* amorphous InGaZnO4 (cooled at 3 K/ps), O atom (bonded to 2 In, 1 Ga and 1 Zn; 3.16 Å from the defect) at an O vacancy holding two H (charge +2; as one H on metal and a hydroxyl; the missing O was bonded to 2 In and 1 Ga; nearest metals Ga at 1.9 Å, In at 2.0 Å, In at 2.3 Å, Ga at 3.3 Å and Zn at 3.6 Å): DFT (r2SCAN) (remark: such values missed their lab check; a learned potential made the glass) NQCC C_Q for ¹⁷O 2.75 MHz, η (EFG) 0.24